DFT results

Q: What does LDA (VWN) give for a sheet of WSSe (two layers, parallel, S over a hollow)?
A: The computed lowest direct bandgap is 1.105 eV.

Q: What does PBE+D3(BJ) give for a 2D form of BiSbSe2Te?
A: The computed lowest direct bandgap is 1.235 eV.